r²SCAN+rVV10 predicts that the band of the skeletal bend at CH bonded to two C and Ru (mixed with the antisymmetric Ru-C stretch of CH bonded to two C and Ru; the lower in wavenumber of 2 such; 2 modes per cell) at the reacting site before the step O-Ru(C5H5)* + HCOOH → O-Ru(O2CH)* + CpH (earlier: RuCp2 binds at O-H and loses Cp as CpH) on α-cristobalite SiO2(101) with 4.9 single silanols per nm² (1.6 nm² cell) (remark: such values missed their lab check in r2SCAN+rVV10) has a harmonic wavenumber of the band's lowest mode of 577 cm-1 and a harmonic wavenumber of the band's highest mode of 587 cm-1.

r²SCAN+rVV10 predicts that the band of the antisymmetric deformation of SiH3 bonded to Si (4 modes per cell) at the reacting site after the step Si2H6(g) → SiH3* + SiH3* (at two neighbouring top atoms (bare Si and bare Si)) on otherwise H-covered Si(111) (1.2 nm² cell) (remark: the product may have lower forms) has a harmonic wavenumber of the band's lowest mode of 928 cm-1 and a harmonic wavenumber of the band's highest mode of 942 cm-1.

r²SCAN+rVV10 predicts that the band of the C-H stretch of CH bonded to two C and Ru (4 modes per cell) at the reacting site after the step C5H5* → C5H4* + H* (earlier: Cp is adsorbed alone) on clean Ru(0001) (cell area 1.0 nm²) (remark: such values missed their lab check in r2SCAN+rVV10; the product may have lower forms) has a harmonic wavenumber of the band's lowest mode of 3141 cm-1 and a harmonic wavenumber of the band's highest mode of 3183 cm-1.